Simulation summary

formula & symmetry & theory & result & experimental value \\
\hline
InF3 & No. 221 & r2SCAN & E_f -2.79 eV/atom & InF3 (R-3c): formation enthalpy = -1189 kJ/mol \\
Ru2CoHfC & No. 123 & r2SCAN & theoretical VBM–CBM gap 0.00 eV & - \\
In2CdAg2 & No. 12 & r2SCAN & volume-specific absorption cross-section σ_abs/V of a small sphere in H₂O (400–700 nm) 8.6 μm²/μm³; volume-specific absorption cross-section σ_abs/V of a small sphere in H₂O (700–1350 nm) 3.5 μm²/μm³ & - \\
MnYO3 & No. 14 & r2SCAN+U & hull distance 88 meV atom⁻¹; mass density 5.03 g/cm^3 & MnYO3 (hexagonal, P63cm): density = 5.14 g/cm³ (single crystal) \\
Ga3PtMg2 & No. 194 & r2SCAN & Pt 5d partial density of states at the Fermi level per eV per Pt atom 0.12; Ga 4s partial density of states at the Fermi level per eV per Ga atom 0.050; Ga 4p partial density of states at the Fermi level per eV per Ga atom 0.23 & - \\
RuNi4Mo & No. 12 & r2SCAN & worst-axis ρ_0λ 11.4 ×10⁻¹⁶ Ω m²; degree of spin polarization of the current 5 % & - \\
Ga3RhSc4 & No. 123 & r2SCAN & reflectivity (450 nm) 53 %; reflectivity (550 nm) 54 %; reflectivity (633 nm) 57 %; reflectivity (650 nm) 57 % & - \\
Ti4Pd3CaO12 & No. 204 & r2SCAN & ratio of bulk modulus to shear modulus 2.17; longitudinal sound velocity 8.00 km s⁻¹; transverse elastic wave velocity v_t 4.27 km s⁻¹; average elastic wave velocity v_m 4.78 km s⁻¹; Debye temperature θ_D 649 K; theoretical minimum κ_L 1.9 W/(m K) & - \\
MgVO5P & No. 2 & HSE06 & theoretical E_g^dir 2.59 eV & - \\
Sn2Ru2CeLa & No. 8 & r2SCAN & mean atomic volume 23.6 Å³/atom & - \\
Th2Te3O11 & No. 14 & r2SCAN & r2SCAN gap without SOC 3.32 eV & - \\
HgRb2Se2 & No. 72 & r2SCAN+rVV10 & elastic stiffness constant C44 3.1 GPa; elastic stiffness constant C55 7.7 GPa; elastic stiffness constant C66 6.6 GPa & - \\
FeMn2Sr8N8 & No. 12 & r2SCAN & Mn-site V_zz -2.31 ×10²¹ V/m²; η_Q(Mn) 0.11; magnitude of C_Q(Mn) 18.5 MHz; highest NQR transition frequency for Mn 5.53 MHz; Fe-site V_zz -18.1 ×10²¹ V/m²; η_Q(Fe) 0.03 & - \\
Pd2Ni2TiHf2As4 & No. 6 & r2SCAN & elastic stiffness constant C44 70.8 GPa; elastic stiffness constant C55 57.5 GPa; elastic stiffness constant C66 71.4 GPa; elastic stiffness constant C15 4.8 GPa; elastic stiffness constant C25 2.2 GPa; elastic stiffness constant C35 4.1 GPa & - \\
C15H9NO6 & P-1 & r2SCAN+rVV10 & energy separation between the two highest valence bands 0.00 eV & - \\
LaBSe3 & Pna21 & r2SCAN & La-site V_zz 6.85 ×10²¹ V/m²; η_Q(La) 0.58; magnitude of C_Q(La) 34.1 MHz; highest NQR transition frequency for La 7.06 MHz; B-site V_zz 2.36 ×10²¹ V/m²; η_Q(B) 0.09 & - \\
NaGaSi3O8 & P-1 & r2SCAN & energy separation between the two highest valence bands 0.02 eV & - \\
YbNaF4 & No. 1 & r2SCAN & magnetization 0.17 T & - \\
C32H30S2 & No. 2 & r2SCAN+rVV10 & mean Bader atomic volume of carbon 10.9 Å^3; mean Bader atomic volume of hydrogen 6.8 Å^3; mean Bader atomic volume of sulfur 24.9 Å^3 & - \\
AlIn3Y12 & No. 123 & r2SCAN & Al-site V_zz -0.25 ×10²¹ V/m²; η_Q(Al) 0.00; magnitude of C_Q(Al) 0.877 MHz; highest NQR transition frequency for Al 0.263 MHz & - \\
Ir6CoCr & No. 187 & r2SCAN & mean atoms-in-molecules (AIM) charge on Cr 1.11 e; mean atoms-in-molecules (AIM) charge on Co 0.63 e; mean atoms-in-molecules (AIM) charge on Ir -0.29 e & - \\
FeScO2Cl2 & Pmm2 & r2SCAN+U+rVV10 & mean atomic volume 17.4 Å³/atom & - \\
InCd2Pd3 & No. 65 & r2SCAN & volume-specific absorption cross-section σ_abs/V of a small sphere in H₂O (400–700 nm) 37 μm²/μm³; volume-specific absorption cross-section σ_abs/V of a small sphere in H₂O (700–1350 nm) 2.0 μm²/μm³ & - \\
La8SiBi3Te4 & No. 166 & r2SCAN+rVV10 & Te 5p partial density of states at the Fermi level per eV per Te atom 0.066 & - \\